## tetragonal CaRuO4 (space group I41/amd, #141)
hybrid DFT (HSE06) results
computed band gap: 2.47 eV

## rhombohedral MnCo4Te6 (space group R-3, #148), biaxially strained by -3% in the (0001) plane, cell otherwise fixed
PBEsol+DMFT results
remark: not the ground state
largest lasting moment of a d shell in the paramagnet: 2.700 μB
largest instantaneous moment of a d shell: 3.013 μB